Simulation summary

tetragonal MoSi₂(110) ∥ wurtzite AlN(000-1) (N-terminated) coincidence interface with C on an Si site, energetically preferred site, 0.71 nm² of interface per solute atom, 4:9 surface cells matched at 0.1°, mismatch strain of -2.8% and -3.1% taken up by AlN; DFT (r2SCAN) (remark: an idealized interface, with no sites tried inside the AlN); closest C-Si separation at the solute atom 1.93 Å; closest C-Mo separation at the solute atom 2.43 Å; Bader charge of the C solute -2.36 e; Voronoi polyhedral volume of the C solute atom 13.5 Å³